Computed values

* VNbMo2O10 (P4mm): GGA-PBE net magnetic moment μ 0.01 μB per atom
* B2 CoFe (Pm-3m), -2.4% biaxial strain in the (001) plane: GGA-PBE net magnetic moment μ 2.21 μB per atom; vs measured: unstrained CoFe (Pm-3m): saturation moment per atom 2.4 μB (nearly complete atomic order)
* Mn$_3$Co$_6$Ga$_2$Si (I4/mmm), -1% biaxial strain in the (001) plane: GGA-PBEsol net magnetic moment μ 1.09 μB per atom
* CoAgAl$_2$ (P4/mmm), spins alternating (110) planes: GGA-PBEsol net magnetic moment μ 0.00 μB per atom
* Co$_7$GeSi (P3m1): WC net magnetic moment μ 0.97 μB per atom
* Cu$_2$NiAl (F$\bar{4}$3m), on the lattice of Cu2NiSn: GGA-PBE net magnetic moment μ 0.00 μB per atom
* ZrVSe4 (Pc), +1.6% biaxial strain in the (001) plane, other dimensions held: PW91 net magnetic moment μ 0.18 μB per atom
* FePtNi6 (Fm-3m): GGA-PBEsol net magnetic moment μ 0.86 μB per atom
* MoReTe$_4$ (P$\bar{6}$m2): r²SCAN net magnetic moment μ 0.16 μB per atom
* CrPS$_4$ (chromium phosphorus tetrasulfide) (C2/m): HSE net magnetic moment μ 0.50 μB per atom
* wolframite nickel(II) tungstate, spins alternating (001) planes: PBE+U net magnetic moment μ 0.00 μB per atom
* Mn2CoNi (Pmmm): r²SCAN net magnetic moment μ 0.32 μB per atom